[r²SCAN] a-In–Ga–Zn–O with cation ratio In:Ga:Zn = 1:3:6, Zn atom (bonded to 4 O; 3.82 Å from the defect) at an O vacancy (charge 0; the missing O was bonded to 1 Ga and 2 Zn; nearest metals Zn at 1.3 Å, Ga at 1.6 Å, Ga at 2.8 Å, Zn at 2.9 Å and Zn at 3.4 Å) (remark: such values missed their lab check; a learned potential made the glass): C_Q (e²qQ/h) of ⁶⁷Zn = -19.3 MHz, η (EFG) = 0.32